r²SCAN gives AlNi₃Mg₂ [No. 194] a magnitude of the Ni quadrupole coupling constant of 17.3 MHz, a maximum nickel nuclear quadrupole resonance (NQR) frequency of 9.23 MHz, an EFG Vzz (Al) of -3.23 ×10²¹ V/m², an Al quadrupolar asymmetry parameter ηQ of 0.00, a magnitude of the Al quadrupole coupling constant of 11.4 MHz and a maximum aluminum nuclear quadrupole resonance (NQR) frequency of 3.43 MHz.